Q: What does DFT (r2SCAN) give for WNb2Ta (space group P4/mmm)?
A: The partial DOS of Ta 5d states at EF per eV and Ta atom is 1.14, the partial DOS of Nb 4d states at EF per eV and Nb atom is 0.92 and the partial DOS of W 5d states at EF per eV and W atom is 0.74.

Task: estimate the r2SCAN+rVV10 result for ClO2SbF6 (space group P2/c).
Answer: average electron effective mass 3.70 m₀

Q: What does DFT (r2SCAN) give for V2Ru5P (space group Pbam)?
A: The formation energy is -0.42 eV atom⁻¹.

Q: What does DFT (r2SCAN) give for SrMo6Se8 (space group R-3)?
A: The absorption cross section per particle volume (C_abs/V) for a small sphere immersed in water, 400 to 700 nm is 6.0 μm²/μm³ and the absorption cross section per particle volume (C_abs/V) for a small sphere immersed in water, 700 to 1350 nm is 2.2 μm²/μm³.